GGA-PBEsol predicts that Ca₂Tb₃Si₃ [P6₃/mcm] (remark: 4f moments left out) has a net moment of 0.03 μB per atom.

r²SCAN+U gives CuNi(BO₃)F [Pc] a net moment of 0.00 μB per atom.

GGA-PBEsol predicts that ZnPd(CN)2 [Cmcm] has a net moment of 0.00 μB per atom.

r2SCAN meta-GGA predicts that Mg₃WN₄ [Pmn2₁] has a net moment of 0.00 μB per atom.

r2SCAN meta-GGA predicts that GdYbLuO₄ [Pmc2₁] has a net moment of 0.00 μB per atom.

r2SCAN meta-GGA gives LaAgSn [F-43m] a net moment of 0.00 μB per atom.

r²SCAN+rVV10 predicts that Han purple (BaCuSi₂O₆) [I4/mmm] has a net moment of 0.00 μB per atom.

r2SCAN meta-GGA gives ZnOsS₃ [Pmc2₁] a net moment of 0.00 μB per atom.